First-principles data

## C6H4N4S (Pbcn)
r2SCAN+rVV10 results
average C Bader charge: 0.50 e
average H Bader charge: 0.49 e
average N Bader charge: -1.32 e
average S Bader charge: 0.31 e

## cubic Bi₄Pt₃La₃ (I4̄3d, no. 220)
r2SCAN+rVV10 results
average La Bader charge: 1.56 e
average Pt Bader charge: -1.25 e
average Bi Bader charge: -0.24 e

## rhombohedral PaK₈O₆ (R3̄, no. 148)
r2SCAN+rVV10 results
average K Bader charge: 0.72 e
average Pa Bader charge: 2.84 e
average O Bader charge: -1.39 e

## tetragonal Ag₄ZrMg₅ (P4/mmm, no. 123)
r²SCAN results
average Mg Bader charge: 1.47 e
average Zr Bader charge: -0.99 e
average Ag Bader charge: -1.59 e